DFT results

GGA-PBEsol predicts that chalcopyrite zinc germanium arsenide (I$\bar{4}$2d) has a softest optical mode frequency at q = 0 (negative if unstable) of 66.37 cm-1.